First-principles data

At the r2SCAN+rVV10 level, SrLaCrGeO6 in F-43m shows a largest atomic moment of 2.34 μB, a magnetisation of 0.00 T and a lead of parallel spins over the best other order of -11 meV per magnetic atom.
According to r2SCAN, a (1 0 0) slab of YPd4Cu6Au2 in Cm has a surface energy of 1.38 J/m2.
According to PBEsol, the (010) surface of La2Cu3O6 in Cmmm has a work function of 5.63 eV.
According to HSE06 with spin-orbit coupling where it matters, over all directions, BaSi2O5 in Pnma (carriers: electrons) has a mean electron effective mass of 0.48 m_e.